low quartz (SiO2), interstitial H paired with interstitial H, charge -1, spin 1/2, about C2 symmetry, nucleus: H with 1 H at 1.39 Å and 1 Si at 1.63 Å, part of the defect and with the most spin, mean of 2 alike | DFT-HSE06 (remark: this charge is never the stable one) | isotropic ¹H hyperfine coupling a: 665 MHz | axial ¹H hyperfine coupling b (A∥ = a + 2b): 6.87 MHz | net spin on the atom (in its Voronoi cell): 0.401 electrons | net s spin on the atom (in its PAW sphere): 0.173 electrons | net p spin on the atom (in its PAW sphere): 0.002 electrons